Within HSE06+rVV10 on r2SCAN+rVV10 geometries, single Ca atom on freestanding pristine monolayer HfSe2 in the 1T phase (remark: the same calculation in r2SCAN+rVV10 missed its lab check; may not be converged) is found to have a binding energy at the most stable site, relative to the free atom (positive = bound) of 3.09 eV and an E_TS (through-sheet penetration, free atom = 0) of 1.39 eV.

Within r2SCAN+rVV10, one Cs atom on free-standing pristine monolayer 1T-HfSe2 (remark: this method missed its lab check) is found to have a binding energy at the most stable site, relative to the free atom (positive = bound) of 2.88 eV and a ΔE at the most stable site vs. bulk Cs of -2.10 eV.